| compound | space group | case | lab value | theory | remark | result |
|---|---|---|---|---|---|---|
| orthorhombic Ba1 Ga2 In1 Si1 | Fmm2 | - | - | WC | - | N(E) within ~0.4 eV of EF 0.255 states/eV per atom |
| tetragonal C2 Cu1 Na1 | P4/mmm | ε_[100] = -0.5%, uniaxial | - | r²SCAN | doubtful | average high-frequency dielectric constant 4.561; directionally averaged long-wavelength refractive index 2.136 |
| trigonal KRuF6 (potassium hexafluororuthenate(V)) | P312 | - | - | r²SCAN | without LO-TO splitting | ω_max(Γ) 656 cm-1 |
| alpha-divanadium pentoxide | Pmmn | +4.5% axial strain along [010] at fixed cross-section | unstrained V2O5 (Pmmn): band gap = 2.23 eV | GW (G0W0 from r2SCAN) | - | calculated electronic band gap 3.52 eV |
| monoclinic As1 Cs1 Zn1 | C2/m | - | - | TASK | - | calculated Eg^dir 1.993 eV |
| tetragonal P2 Sc1 Zr1 | P4/mmm | - | - | GGA-PBEsol | - | N(E) within ~0.2 eV of EF 0.346 states/eV per atom; average band velocity magnitude at EF 7.025 10⁵ m/s; Voigt–Reuss–Hill shear modulus 76.92 GPa; isotropic Young's modulus in the Voigt–Reuss–Hill (VRH) scheme 191.9 GPa; C11 223.5 GPa; C12 115.7 GPa |
| orthorhombic Al5 Mn1 | Amm2 | - | - | HSE | - | volume per atom 14.0 Å^3/atom |
| LiKMoO4 | I-4 | - | - | HSE | - | calculated Eg^dir 6.215 eV |